Simulation summary

According to DFT (PBEsol), pavonite (AgBi3S5) (+3% biaxial strain in the (100) plane) (remark: doubtful: the gap is so narrow that the bands may be inverted) has a harmonic mean of the directional hole effective masses of 1.031 m_e.

At the rev-vdW-DF2 level, monoclinic SnGe3Se3Te (Pm, No. 6) (-1.2% biaxial strain in the (001) plane) (remark: doubtful: the gap is so narrow that the bands may be inverted) shows a harmonic mean of the directional hole effective masses of 0.323 m_e.

According to rVV10, triclinic C10H10Cl2ZnN6O2 (P-1, No. 2) (remark: doubtful) has a harmonic mean of the directional hole effective masses of 1.726 m_e.

At the rVV10 level, triclinic C3H6N8 (P-1, No. 2) (+2% biaxial strain in the (001) plane, other dimensions held) (remark: doubtful) shows a harmonic mean of the directional hole effective masses of 2.989 m_e.